DFT results

At the r²SCAN+D3(BJ)-ATM level, trigonal MoVS4 [P-3m1] shows a D(E) averaged from about 0.4 eV below to about 0.4 eV above EF of 0.146 states/eV per atom, a spin polarisation near the Fermi level of -33.42 % and a maximum site-projected spin moment of 0.838 μ_B.

At the r²SCAN+SOC level, a (10-10)-oriented surface of hexagonal tungsten mononitride (WN) [P63mc] (slab thickness = 7.5 Å) shows a D(E) averaged from about 0.4 eV below to about 0.4 eV above EF of 0.526 states/eV per atom.

According to PBE, Si at the Ge position (Si_Ge) in rhombohedral Pd4Al3Ge [R3] (1 out of 4) has a D(E) averaged from about 0.4 eV below to about 0.4 eV above EF of 0.219 states/eV per atom.

At the PBEsol level, Sr substituting for La in LaPd2In [P63/mmc] (1 in 8) shows a D(E) averaged from about 0.4 eV below to about 0.4 eV above EF of 0.520 states/eV per atom.

According to PBE, monoclinic W3GeSi5 [Cm] has a D(E) averaged from about 0.4 eV below to about 0.4 eV above EF of 0.165 states/eV per atom.

According to r2SCAN, a neutral Ti vacancy (site 2 of 3) in Ti6InAlC2 [P4/mmm] (30-atom cell) (remark: doubtful: the average over energy may be far from the value at the Fermi level itself, and can even change the other way) has a D(E) averaged from about 0.4 eV below to about 0.4 eV above EF of 0.593 states/eV per atom.

According to PBEsol, copper (Cu) has a D(E) averaged from about 0.4 eV below to about 0.4 eV above EF of 0.329 states/eV per atom.

At the PBEsol level, Zn at the Co position (Zn_Co) in cubic cobalt triphosphide (CoP3) [Im-3] (x_Zn = 12.5%) shows a D(E) averaged from about 0.4 eV below to about 0.4 eV above EF of 0.171 states/eV per atom.

At the PBE level, O at the N position (O_N) (next to 6 Mo) in hexagonal Mo3CrN4 [P-6m2] (1 out of 16) (remark: doubtful) shows a D(E) averaged from about 0.4 eV below to about 0.4 eV above EF of 0.587 states/eV per atom.

According to r2SCAN, cubic LiPd2Sn [Fm-3m] has a D(E) averaged from about 0.4 eV below to about 0.4 eV above EF of 0.384 states/eV per atom.

At the PBE level, a neutral H interstitial defect (H_i) in monoclinic ZrGa3 [C2/m] (32-atom host supercell) shows a D(E) averaged from about 0.4 eV below to about 0.4 eV above EF of 0.244 states/eV per atom.

According to r²SCAN+D3(BJ), Lu at the Hf position (Lu_Hf) (6-fold site) in trigonal ordered HfSSe0.5Te0.5 [P3m1] (1 out of 8) has a D(E) averaged from about 0.4 eV below to about 0.4 eV above EF of 0.196 states/eV per atom.

At the LDA level, a freestanding sheet of Fe2PCl shows a D(E) averaged from about 0.4 eV below to about 0.4 eV above EF of 0.888 states/eV per atom and a spin polarisation near the Fermi level of -13.91 %.

According to PBE, a neutral Ta-site vacancy (V_Ta) (site 2 of 3) in monoclinic ZrTa3C4 [P21/m] (32-atom host supercell) has a D(E) averaged from about 0.4 eV below to about 0.4 eV above EF of 0.251 states/eV per atom.

According to optB88-vdW, Hf at the Ti position (Hf_Ti) in B27-titanium monoboride (x_Hf = 25%) has a D(E) averaged from about 0.4 eV below to about 0.4 eV above EF of 0.542 states/eV per atom.

According to LDA, trigonal ReW2O9 [P-3m1] has a D(E) averaged from about 0.4 eV below to about 0.4 eV above EF of 0.137 states/eV per atom.